Simulation summary

At the GGA-PBE level, a neutral W-on-Nb antisite (site 1 of 2) in Nb2W2SSe7 in P3m1 (48-atom cell, from the pure elements) (remark: doubtful: it includes the strain energy of another functional's geometry) shows an E$_{form}$ of 0.70 eV.
At the PBE+D3(BJ) level, neutral lithium at an interstitial site in rhombohedral Al2 As1 P1 in R3m (relative to the pure elements, supercell of 28 atoms) (remark: doubtful: it includes the strain energy of another functional's geometry) shows an E$_{form}$ of 0.16 eV.